Calculations on a free-standing Hf0.5Zr0.5O2 slab (parent phase: polar orthorhombic Pca21, orientation: (111), cation layers: 6) (polar axis c, Hf and Zr in alternate planes, with 1 × (OH⁻ added on the positive face and H⁺ added on the negative face), doped with 2 N for O and 1 O vacancy per 45 Å² cell, dopants in the outermost cation layer at the polarization's positive face) with PBEsol on r²SCAN+rVV10 geometries (remark: not checked against measurements; includes a lasting rearrangement of the host) yield a N solution energy E_sol (NH3 as source, H2O as by-product) of 1.918 eV per N.